Simulation summary

transition-state theory on ωB97M-V//r²SCAN+rVV10 predicts that the reaction Ru(tmm)(CO)3 → Ru(tmm)(CO)2* + CO (Ru(tmm)(CO)3 = tricarbonyl(trimethylenemethane)ruthenium) at a full inhibitor layer of (dimethylamino)trimethylsilane (bound by SiMe3(NMe2) + H* → SiC3H9* + C2H7N; 2.5 per nm²), less one molecule per cell, on amorphous HfO2 with 6.7 OH per nm² (1.19 nm² cell, gas at 10 Pa) (remark: not checked against measurements; an unconfirmed saddle; one patch of a glass that a learned potential made; the top may be a constrained point on the way into the layer; with estimated vibrations) has a log10 of the net rate per site in s⁻¹, ignoring competing reactions (350 °C) of -8.2. transition-state theory on rev-vdW-DF2//r²SCAN+rVV10 predicts that the reaction MoOCl3* + H2 → MoHOCl2* + HCl on a-WO$_3$ (4.1 OH nm⁻²), modelling the native oxide of tungsten, bearing the surface product of O-H* + MoOCl$_4$ → O-MoOCl$_3$* + HCl (1.46 nm² slab cell, gas phase at 10 Pa) (remark: not checked against measurements; one patch of a glass that a learned potential made; the precursor's own reaction is doubtful; the reference surface relaxed to a lower form) has a log10 of the net rate per site in s⁻¹, ignoring competing reactions (150 °C) of -13.1, a log10 of the net rate per site in s⁻¹, ignoring competing reactions (250 °C) of -10.2, a log10 of the net rate per site in s⁻¹, ignoring competing reactions (350 °C) of -8.2 and a log10 of the net rate per site in s⁻¹, ignoring competing reactions (450 °C) of -6.7. transition-state theory on rev-vdW-DF2//r²SCAN+rVV10 gives bis(ethylcyclopentadienyl)ruthenium adsorbed on a full inhibitor layer of 1,2-ethanedithiol (bound by ethanedithiol + NH2* → C2H5S2* + NH3; 3.4 per nm²), less one molecule per cell, on a-Si$_3$N$_4$ with 4.3 NH$_2$/nm² and 4.3 NH/nm² (1.16 nm² supercell) (remark: not checked against measurements; one patch of a glass that a learned potential made; the reference layer relaxed to a lower form; the slab has a lower form; with estimated vibrations) a Arrhenius activation energy of molecular desorption (250 °C) of 0.67 eV, a log10 of the rate constant of molecular desorption in s⁻¹ (150 °C) of 10.2, a log10 of the rate constant of molecular desorption in s⁻¹ (250 °C) of 11.8 and a log10 of the rate constant of molecular desorption in s⁻¹ (350 °C) of 12.8. transition-state theory on r²SCAN+rVV10 predicts that the reaction C2H3O2* + H2O → AcOH + OH* at a full inhibitor layer of acetic acid (bound by AcOH → C2H3O2* + H*; 3.2 per nm²) on clean TiSi$_2$(001) with the C54 structure (1.57 nm² slab cell, gas phase at 10 Pa) (remark: this method missed its lab check on layers' densities and losses; includes a rearrangement of the surface; the slab has a lower form) has a Arrhenius activation energy of the reaction from the adsorbed state (250 °C) of 0.58 eV, a log10 of the prefactor of the reaction from the adsorbed state in s⁻¹ (250 °C) of 12.5 and a log10 of the rate constant of the reaction from the adsorbed state in s⁻¹ (250 °C) of 6.9. optB88-vdW//r²SCAN+rVV10 predicts that (ethylcyclopentadienyl)(pyrrolyl)ruthenium adsorbed on a full inhibitor layer of aniline (bound by aniline → C6H6N* + ½ H2; 5.4 per nm²), less one molecule per cell, on clean (111) facet of Cu (1.48 nm² supercell) (remark: not checked against measurements) has a molecular adsorption energy (negative if bound) of -0.77 eV. HSE06-D3(BJ)//r²SCAN+rVV10 gives the reaction [C4H9S]* + HfCl4 → Cl* + [C4H9S]HfCl3 at a full inhibitor layer of butanethiol (bound by BuSH + OH* → C4H9S* + H2O; 5.5 per nm²), less one molecule per cell, on hydroxylated (0001) surface of wurtzite ZnO with 5.6 bridging OH groups per nm² (1.44 nm² supercell) (remark: not checked against measurements; other bonds change too; the polar slab has an unscreened field) a reaction energy (from the separated reactants to the separated products) of 1.31 eV. rev-vdW-DF2//r²SCAN+rVV10 gives the reaction HfCl4 → HfCl3* + Cl* at a full inhibitor layer of (dimethylamino)trimethylsilane (bound by SiMe3(NMe2) → SiC4H12N* + CH3*; 1.1 per nm²) on bare W-terminated WC(0001) (0.88 nm² supercell) (remark: not checked against measurements) a transition-state energy (relative to the separated reactants) of -1.68 eV, an activation barrier (from the adsorbed state) of 0.09 eV and a reaction energy (from the separated reactants to the adsorbed products) of -1.71 eV. rev-vdW-DF2//r²SCAN+rVV10 predicts that the reaction N-H* + Hf(MeCp)2Me(OMe) → N-Hf(MeCp)2Me* + MeOH (Hf(MeCp)2Me(OMe) = methoxo(methyl)bis(methylcyclopentadienyl)hafnium) on α-cristobalite SiO2(101) with 4.9 NH2 per nm² (1.63 nm² cell) (remark: r2SCAN+rVV10 missed its lab check on barriers; the slab has a lower form; the surface is metastable, as it has a lower form) has an activation barrier (from the adsorbed state) of 1.23 eV and a transition-state energy (relative to the separated reactants) of 0.42 eV. rev-vdW-DF2//r²SCAN+rVV10 gives the reaction C8H18O3P* + H2O → OctPO3H2 + OH* at a full inhibitor layer of octylphosphonic acid (bound by OctPO3H2 → PC8H18O3* + ½ H2; 5.7 per nm²) on clean (0001) facet of Ru (1.57 nm² supercell) (remark: r2SCAN+rVV10 missed its lab check on layers' densities and losses; a higher saddle may lie on the way; other bonds change too) a transition-state energy (relative to the separated reactants) of 2.42 eV. transition-state theory on r²SCAN+rVV10 predicts that the reaction Ru(EtCp)(NC4H4) → Ru(EtCp)* + NC4H4* (Ru(EtCp)(NC4H4) = (ethylcyclopentadienyl)(pyrrolyl)ruthenium) at a full inhibitor layer of butanethiol (bound by BuSH → C4H9S* + ½ H2; 5.6 per nm²), less one molecule per cell, on bare TiN(100) surface (1.78 nm² slab cell, gas phase at 10 Pa) (remark: not checked against measurements; from a constrained structure, not a true saddle; the reference layer relaxed to a lower form; with estimated vibrations) has a log10 of the prefactor of the reaction from the adsorbed state in s⁻¹ (250 °C) of 12.9 and a log10 of the rate constant of the reaction from the adsorbed state in s⁻¹ (250 °C) of -31.0. transition-state theory on rev-vdW-DF2//r²SCAN+rVV10 gives the reaction Si-H* + Ru(dmbd)(CO)3 → Si-Ru(CO)3(dmbd·H)* (Ru(dmbd)(CO)3 = tricarbonyl(2,3-dimethylbutadiene)ruthenium) on Si(110) covered by a monolayer of hydrogen (one atom bound to each uppermost Si) (1.25 nm² slab cell, gas phase at 10 Pa) (remark: this method missed its lab check on sticking probabilities; the product can fall back, so it assumes a further step that takes 1 s; with estimated vibrations) a log10 of the net rate per site in s⁻¹, ignoring competing reactions (150 °C) of -19.2, a log10 of the net rate per site in s⁻¹, ignoring competing reactions (250 °C) of -18.1, a log10 of the net rate per site in s⁻¹, ignoring competing reactions (350 °C) of -17.4 and a log10 of the net rate per site in s⁻¹, ignoring competing reactions (450 °C) of -16.8. transition-state theory on rev-vdW-DF2//r²SCAN+rVV10 predicts that the reaction MoO2(acac)2 → MoO(acac)2* + O* (MoO2(acac)2 = bis(acetylacetonato)dioxomolybdenum) at a full inhibitor layer of (dimethylamino)trimethylsilane (bound by SiMe3(NMe2) → SiC5H14N* + ½ H2; 2.0 per nm²) on clean (110) facet of W (1.48 nm² slab cell, gas phase at 10 Pa) (remark: not checked against measurements; the inhibitors move aside, over an unknown barrier; with estimated vibrations) has a log10 of the net rate per site in s⁻¹, ignoring competing reactions (150 °C) of 2.7, a log10 of the net rate per site in s⁻¹, ignoring competing reactions (250 °C) of 4.0 and a log10 of the net rate per site in s⁻¹, ignoring competing reactions (350 °C) of 3.2.